HSE06 gives In₅GaP₅As (No. 25) (remark: doubtful: it includes the strain energy of another functional's geometry) an energy of formation of -0.35 eV/atom. RPA@r2SCAN gives B1 MgSe an energy of formation of -1.52 eV/atom. As measured, it has a formation enthalpy of -272 kJ/mol (NaCl type (B1), 298 K). PET-OMAD-S (machine-learned potential) predicts that CdPb₂HgSTe₃ (No. 6) has an energy of formation of -0.24 eV/atom. LDA predicts that LiCu2VSeS3 (Cm) has an energy of formation of -0.80 eV/atom. LDA gives HfTiBS (No. 164) (remark: doubtful: it includes the strain energy of another functional's geometry) an energy of formation of -1.24 eV/atom. LDA gives VTaRh₆ (No. 123) an energy of formation of -0.51 eV/atom. OFR2 predicts that Sr₂CuZn (No. 160) has an energy of formation of -0.15 eV/atom. AM05 predicts that CsHgBiBr₃Cl₃ (No. 1) has an energy of formation of -1.15 eV/atom. PBEsol predicts that NbRh (No. 221) has an energy of formation of -0.17 eV/atom. PBEsol predicts that SnGe9Si2 (P3m1) has an energy of formation of 0.05 eV/atom. r²SCAN predicts that MoPt₂Ni (No. 123) has an energy of formation of -0.10 eV/atom. PET-MAD-S 1.6 (machine-learned potential) gives BaPdTe (No. 187) an energy of formation of -1.38 eV/atom. vdW-DF3-opt1 predicts that Cu₇Te (No. 225) has an energy of formation of 0.19 eV/atom. HSE06 gives TlCd₂BO₃BrCl (No. 146) an energy of formation of -1.53 eV/atom. PBEsol predicts that Cd3Zn3S5Se (P3m1) has an energy of formation of -0.69 eV/atom. SCAN gives K₂Mg₃GeP₄ (No. 21) (remark: doubtful: it includes the strain energy of another functional's geometry) an energy of formation of -0.62 eV/atom. r²SCAN predicts that InPtPd2 (P4/mmm) has an energy of formation of -0.47 eV/atom. PBEsol gives CsRb2Cl3 (P-3m1) an energy of formation of -1.99 eV/atom. rev-vdW-DF2 predicts that Cd₂PtAg (No. 123) (remark: doubtful: it includes the strain energy of another functional's geometry) has an energy of formation of -0.17 eV/atom. SevenNet-l3i5 (machine-learned potential) gives WRu₃Si₄ (No. 146) an energy of formation of -0.56 eV/atom. PBEsol gives Li₂GaBTe₄ (No. 82) an energy of formation of -0.37 eV/atom. SOGGA predicts that AgGe2SiP4 (Fmm2) has an energy of formation of 0.00 eV/atom. HSE06 gives AlGa3Te4 (Pm-3m) an energy of formation of -0.24 eV/atom. AM05 predicts that Mg₂TiO₄ (No. 164) (remark: doubtful: it includes the strain energy of another functional's geometry) has an energy of formation of -2.82 eV/atom. Experiment gives Mg2TiO4 (Fd-3m) a formation enthalpy of -2165 kJ/mol (298 K). WC gives SrAs₃ (No. 12) (remark: doubtful: it includes the strain energy of another functional's geometry) an energy of formation of -0.60 eV/atom. LDA predicts that PbSi₅ (No. 44) (remark: doubtful: it includes the strain energy of another functional's geometry) has an energy of formation of 0.19 eV/atom. r2SCAN+D3(BJ) gives Ga₂SeS (No. 10) an energy of formation of -0.75 eV/atom. r²SCAN predicts that IrPt4Al5 (P4/m) has an energy of formation of -0.99 eV/atom. r²SCAN predicts that TlHBr (No. 71) has an energy of formation of -0.68 eV/atom. vdW-DF3-opt1 predicts that Pb₂Hg₂Se₃Te (No. 160) (remark: doubtful: it includes the strain energy of another functional's geometry) has an energy of formation of -0.14 eV/atom. r²SCAN predicts that HgZnSn₂Bi₄ (No. 82) has an energy of formation of 0.09 eV/atom. HSE06 gives Hf2Co (P-3m1) (remark: doubtful) an energy of formation of 0.26 eV/atom.